1. LaFe6Al6 (Immm, #71): r²SCAN average volume of lanthanum atoms by Bader partitioning 19.9 Å^3, average volume of iron atoms by Bader partitioning 16.5 Å^3, average volume of aluminum atoms by Bader partitioning 12.2 Å^3
2. KFeIrO6 (C2, #5): r2SCAN+U magnitude of the spin contribution to the iron magnetic moment in the presence of SOC 3.18 μ_B, magnitude of the spin contribution to the iridium magnetic moment in the presence of SOC 0.57 μ_B
3. Rb2NiRhF6 (I4/mmm, #139): r2SCAN+U electron mass m* in the basal (ab) plane 1.9 m0
4. Sr2Ca2Ag15 (R-3m, #166): r²SCAN bare conduction-electron plasma energy E_p 4.90 eV, smallest principal Drude plasma energy ħω_p 4.78 eV, first (lowest) plasmon energy 8.26 eV, plasmonic quality factor −ε_1/ε_2 at 633 nm 2.1, solar absorptance of an opaque sample 22 %, visible light transmittance of a 10 nm film 49 %
5. Mg4Bi (I4/m): r²SCAN closest Mg–Mg contact distance 3.17 angstrom, nearest-neighbour Mg–Bi distance 3.24 angstrom
6. HgGa2Te2S2 (C2): r2SCAN+rVV10 energy separation ΔE to the next valence band 0.22 eV
7. PuGa2 (P6/mmm, #191): r²SCAN N(E_F) with SOC 0.79 per eV per atom
8. Ti3Rh2Zn (P-3m1, #164): r²SCAN hyperbolic spectral bandwidth Δ(ħω) 0.00 eV, absorptive part ε_2 of the interband dielectric function averaged from 800 to 2500 nm 48
9. K3H2I3 (C2/m, #12): r2SCAN+rVV10 ΔE_f -1.2 eV atom⁻¹
10. Bi3OBr7 (P3m1, #156): r2SCAN+SOC SOC-corrected r2SCAN band gap 1.74 eV
11. Ba2LaPuO6 (P21/c, #14): r²SCAN hole effective mass along c 5.7 m0, effective hole mass parallel to b 8.1 m0
12. Zr2Co5GaB2 (P4/mbm, #127): r²SCAN ΔE_f -0.5 eV atom⁻¹
13. Sr3Ce2HfAs6 (C2/m, #12): r2SCAN+rVV10 ΔE_hull 9 meV atom⁻¹, cohesive energy 4.75 eV atom⁻¹, calculated density 6.01 g/cc, SOC-corrected formation energy -1.453 eV atom⁻¹
14. Zn3(PO4)2·8H2O (C2/m): r2SCAN+rVV10 ΔE_f -1.5 eV atom⁻¹
15. Na2(OH)I (P21/m, #11): r²SCAN mean net atomic charge of Na from Bader analysis 0.87 e, mean net atomic charge of O from Bader analysis -1.42 e, mean net atomic charge of H from Bader analysis 0.52 e, mean net atomic charge of I from Bader analysis -0.85 e
16. Zr4GaAlC2 (P-6m2): r²SCAN B_0 134 GPa
17. Tl2ZnPdF6 (P4/mmm, #123): HSE theoretical direct band gap 3.66 eV
18. Ti2CoCu (Fm-3m): r²SCAN cell volume per atom 14 A^3/atom
19. Sc4PdZnAl2 (R-3m): r²SCAN scandium 3d occupation number per atom 1.9, E_F-referenced center of mass of the occupied Sc 3d partial DOS -1.85 eV, palladium 4d occupation number per atom 9.2, E_F-referenced center of mass of the occupied Pd 4d partial DOS -3.51 eV, zinc 3d occupation number per atom 9.9, E_F-referenced center of mass of the occupied Zn 3d partial DOS -7.33 eV
20. La2IrCu3Sn4 (P-4m2, #115): r²SCAN optical dielectric constant (real part, 633 nm) -3.7, imaginary part of the dielectric constant at a wavelength of 633 nm 17
21. C14H18N6 (P-1, #2): r2SCAN+rVV10 effective mass of electrons 3.40 m0
22. TiTa2Mn3 (P4/mmm): r²SCAN T_ord (mean field) 173 K, paramagnetic Curie–Weiss temperature 173 K, spin-wave bandwidth 243 meV
23. LiHgSeI (Pmma, #51): r2SCAN+rVV10 ΔE_hull 20 meV atom⁻¹, cohesive energy 2.42 eV atom⁻¹, calculated density 5.71 g/cc, SOC-corrected formation energy -0.786 eV atom⁻¹
24. Zr5SbAs2 (I4/mcm): r²SCAN (remark: metallic, and in good metals electrons carry most of the heat) B/G 1.66, compressional wave velocity 5.67 km s⁻¹, shear-wave speed c_s 3.28 km s⁻¹, mean acoustic wave velocity 3.64 km s⁻¹, Debye temp. 397 K, minimum lattice thermal conductivity 0.91 W/mK